crystal, case, method, remark, highest temperature of the ALD window (scanned from 50 to 400 °C) [°C]
"thermal ALD of Rh on Rh(100) from Rh(acetylacetonate)(CO)₂, followed by O₂", "doses: 10 Pa for 2 s then 100 Pa for 10 s, with 5 s purges, acac: acetylacetonate", a mean-field microkinetic model on optB88-vdW//rev-vdW-DF2 (worse than guessing on published processes), "this model missed its lab check; the model has no sink for the precursor's carbon, so any that stays limits growth; no sign that the precursor is stable; saturation is unsure, as dense layers rebuild the surface", 400
"thermal ALD of W on W(110) from W(CH3)6, then H2O2", "doses: 10 Pa for 2 s then 100 Pa for 10 s, with 5 s purges", a mean-field microkinetic model on optB88-vdW//rev-vdW-DF2 (worse than guessing on published processes), "this model missed its lab check; the model has no sink for the precursor's carbon, so any that stays limits growth; no sign that the precursor is stable; saturation is unsure, as dense layers rebuild the surface", 400
"thermal ALD of Pt on Pt(111) from Pt(CH3)3Cp, then O2, then H2", "doses: 10 Pa for 2 s then 100 Pa for 10 s then 100 Pa for 10 s, with 5 s purges", a mean-field microkinetic model on rev-vdW-DF2 (worse than guessing on published processes), "this model missed its lab check; the precursor already loosens a ligand as it lands; the model has no sink for the precursor's carbon, so any that stays limits growth; no sign that the precursor is stable; the precursor may go on decomposing, so the real window may end far lower; the film may be impure", 400
"thermal ALD of Ni on Ni(111) from Ni(tmeda)Cl2, then chd", "doses: 10 Pa for 2 s then 100 Pa for 10 s, with 5 s purges, chd: 1,3-cyclohexadiene, tmeda: tetramethylethylenediamine", a mean-field microkinetic model on rev-vdW-DF2 (worse than guessing on published processes), "this model missed its lab check; the model has no sink for the precursor's carbon, so any that stays limits growth; no sign that the precursor is stable", 200
plasma-free ALD of Co on Co(0001) from (C5H5)Co(CO)2 with sequential O₂ and CH₃OH pulses, "doses: 10 Pa for 2 s then 100 Pa for 10 s then 100 Pa for 10 s, with 5 s purges", a mean-field microkinetic model on optB88-vdW//rev-vdW-DF2 (worse than guessing on published processes), "this model missed its lab check; the model has no sink for the precursor's carbon, so any that stays limits growth; no sign that the precursor is stable; saturation is unsure, as dense layers rebuild the surface", 400